First-principles data

Compound, Theory, Remark, Result
gas-phase reaction AlPhCl2 → AlCl2 + Ph, ωB97M(2)//PBE0-D3(BJ), not checked against measurements, bond dissociation energy at 298 K (as an enthalpy) 399.5 kJ/mol
SiH3OC(CH3)(CHC(CH3)(O))(ads) on PtSi(011) with Si surface termination (axis convention b < a < c), RPBE//rev-vdW-DF2, "the same calculation in rev-vdW-DF2 missed its lab check on binding energies; a lower, chelated state may have been missed", adsorption free energy in the harmonic approximation at 200 °C and 10 Pa 0.40 eV; adsorption free energy in the harmonic approximation at 300 °C and 10 Pa 0.70 eV; adsorption free energy in the harmonic approximation at 400 °C and 10 Pa 1.00 eV